First-principles data

r²SCAN+rVV10 predicts that one H2 molecule in AlN in non-crystalline form (at one cell's bottleneck, in a ring of 4 Al and 4 N atoms, centred 1.72 Å from the nearest atom of the undisturbed glass, closest contact H to N 1.65 Å, at the transition state) (remark: a learned potential made the glass; for the intact gas, which may also react with the glass) has a Bader charge of the molecule of -0.18 e, a bond length in the molecule of 0.761 Å, a largest displacement of an atom of the glass of 0.31 Å and a strain energy of the glass of 0.71 eV.

r²SCAN+rVV10 predicts that an MFM capacitor at 0 V (ferroelectric: tetragonal P4mm BaTiO3 (001), both electrodes: Pd (001)) (17 cation planes thick, ending in BaO, fcc Pd strained to fit the film, abrupt single-domain model, at the interface that the polarization points away from) (remark: not checked against measurements) has an areal density of contacts from the film's O to the electrode's Pd of 6.4 per nm², a shortest length of contacts from the film's O to the electrode's Pd of 2.12 Å, a mean length of contacts from the film's O to the electrode's Pd of 2.12 Å, an areal density of contacts from the film's Ba to the electrode's Pd of 31.8 per nm², a shortest length of contacts from the film's Ba to the electrode's Pd of 2.83 Å and a mean length of contacts from the film's Ba to the electrode's Pd of 3.51 Å.